Calculated properties

Task: estimate the ωB97M-V/SMD//B3LYP-D4 with no outer waters result for aqueous [Sn(C2H4NO2)2(OH)2] (distorted octahedral, singlet, ligand bound by 2 amine N and 2 carboxyl O; ligand, in any protonation state: glycinate).
Answer: Sn partial atomic charge (IAO) 1.91 e, mean intrinsic atomic orbital charge per glycinate ligand -0.40 e, average intrinsic atomic orbital (IAO) charge per OH ligand -0.56 e and IAO partial charge of the most positively charged hydrogen atom 0.395 e

Q: What does rev-vdW-DF2 give for the band of the in-plane vibration of H bonded to three Mo (the lower in wavenumber of 2 such; one mode per cell) at the reacting site after the step H2O → OH* + H* (H2O dissociates at a bond to H) on bare molybdenum (110) substrate (computational cell 1.1 nm² in area) (remark: such values missed their lab check in r2SCAN+rVV10; the product may have lower forms)?
A: The harmonic normal-mode frequency is 704 cm-1.

Task: estimate the r²SCAN with a full core hole result for an O atom (neighbours Ga at 1.88 Å (which has 4 O), Ga at 1.89 Å (5 O), Ga at 1.93 Å (5 O)) in InGaZnO4 (amorphous, low density, 5.53 g/cm³) (defect-free, melt-quenched sample 7, broadened by 1 eV, energy scale aligned to the experimental peak of ZnO) (remark: not checked against measurements; a learned potential made the glass).
Answer: O K-edge absorption cross section at the 1st of 2 peaks 1.31 Mb and σ_abs at O K-edge peak 2 of 2 0.78 Mb

Task: estimate the RPBE//rev-vdW-DF2 result for SiHCl3 adsorbed on Si-terminated C54-TiSi2(111) precovered with 3.7 N(CH3)2 per nm² (1.36 nm² cell) (remark: the same calculation in rev-vdW-DF2 missed its lab check on clean surfaces).
Answer: adsorbate binding energy (negative = attractive) 0.25 eV

Task: estimate the ωB97X-D3(BJ) result for the gas-phase ligand exchange Ta((CH3)3CN)(N(CH3)2)3 + Si2H6 → TaH((CH3)3CN)(N(CH3)2)2 + CH3N(CH3)SiH2SiH3.
Answer: ΔS_r(T = 298 K, P = 1 bar) 46.0 J/(mol K)

Q: What does DD-r²SCAN + one-dimensional multiphonon theory with HSE06 coupling give for a Zr interstitial in monoclinic zirconium(IV) oxide (total spin moment of 0 μB in the 0 charge state and 1 μB in the -1 charge state, with a metastable structure in the 0 charge state) (remark: a lower electronic state was found; the carrier changes its orbital on the way; one vibration describes it poorly; from an extrapolated curve; near or past the s-wave limit, so it only shows fast capture; such values missed their lab check badly, and real capture can be far faster)?
A: The direct MPE electron capture cross section at 300 K (initial charge 0) is 7e-15 cm².

Task: estimate the HSE06 result for an N vacancy with added F near the interface of Si3N4 on the polar faces of GaN (1.4 Å into the amorphous Si3N4 from interface 2, the N face, (000-1), of GaN against Si3N4) (remark: one site in one model; this method missed its lab check).
Answer: energy of the +2/0 transition level relative to the valence-band edge of GaN 1.83 eV

Task: estimate the B3LYP-D4/C-PCM result for the etch reaction of SiF3-SiH3 with NH4⁺/F⁻ (silicon cluster model, Si-Si bond breaking, aqueous) (explicit solvation by 3 extra waters, 1 molar etchant in preassociated form, associative channel) (remark: this method missed its lab check).
Answer: ΔG at 25 °C from the lower to the upper of the two points defining the ωB97M-V barrier 101.3 kJ/mol